Computed values

r²SCAN gives O segregated at the Σ3 (112)[1-10] symmetric tilt grain boundary in fcc Al (0.78 nm² per solute atom) (remark: this method missed its lab check) a segregation energy from an interstitial site in bulk Al (negative if bound) (most stable site) of -0.24 eV.